DFT results

formula  symmetry  theory  remark  MgZnTe2–CdZnTe2 mixing energy (I-42d endmembers as reference) [meV/atom]
MgCdZn2Te4  I-4  SCAN  doubtful: it includes the strain energy of another functional's geometry  0.134